According to r2SCAN+rVV10, SnCl4 adsorbed on the hydroxylated anatase TiO2 (001) surface (4.7 terminal OH nm⁻²) (adsorbed without dissociation, 0.78/nm²) (remark: the real surface's reconstruction is left out) has a shortest bond length between an Sn atom of the adsorbate and an O atom of the surface of 2.22 Å, a shortest O-H···Cl hydrogen bond length, from surface H to acceptor Cl of 2.24 Å and a maximum change in Sn–Cl bond length upon adsorption of 0.055 Å.

At the r2SCAN+rVV10 level, bis(1-dimethylamino-2-methyl-2-propoxo)tin adsorbed on hydroxylated α-Al2O3(0001), with 15.3 bridging OH per nm² (adsorbed without dissociation, 0.73/nm²) (remark: partly dissociated, with a bond stretched by over 18%) shows a shortest bond length between an Sn atom of the adsorbate and an O atom of the surface of 2.29 Å, a closest H···O hydrogen-bonding contact, surface O-H as donor of 1.75 Å, a maximum change in Sn–N bond length upon adsorption of 2.156 Å, a maximum change in Sn–O bond length upon adsorption of 0.049 Å and a maximum change in C–O bond length upon adsorption of 0.020 Å.